DFT results

## Tl<sub>4</sub>As<sub>3</sub>Bi [P-43m, #215]
LAK results
volume: 35.8 Å³/atom